{"formula": "SiPh(OMe)3 adsorbed on dried amorphous SiO2, with strained, exposed Si and 1.4 free OH per nm²", "case": "non-dissociative adsorption, θ = 0.69 nm⁻²", "xc": "rev-vdW-DF2//r2SCAN+rVV10", "remark": "the same calculation in r2SCAN+rVV10 missed its lab check; one small patch, and a learned potential made the glass; the surface is metastable, as it has a lower form; at best metastable, as a reacted form is lower in r2SCAN+rVV10", "adsorption energy (negative if bound) [eV]": -1.59}